Simulation summary

the reaction MoO2(acac)2* → MoO(acac)2* + O* on Mo(321) precovered with 5.4 CH3 per nm², 1.67 nm² cell, acac: acetylacetonate
functional: harmonic transition-state theory on optB88-vdW//rev-vdW-DF2
remark: the same calculation in rev-vdW-DF2 missed its lab check on clean surfaces' barriers; the barrier may be far too high, as the path may not begin at the reactant's lowest pose; the layer rearranges into a higher form than its reference, and a lower one may exist; the search may have missed a lower arrangement of the layer; may be too fast, as any rise to the separated fragments isn't counted
base-10 logarithm of the reaction probability per incident gas molecule at 300 °C, if not blocked by the layer: 0.0

Ru(acac)2(CO)$_2$(ads) → Ru(acac)2(CO)(ads) + CO(ads) on O-precovered Ru(0001) (5.0 O/nm²), 1.59 nm² cell, acac: acetylacetonate
functional: harmonic transition-state theory on RPBE//rev-vdW-DF2
remark: any barrier to entering the layer is left out; may be too fast, as any rise to the separated fragments isn't counted
base-10 logarithm of the reaction probability per incident gas molecule at 300 °C, if not blocked by the layer: -20.1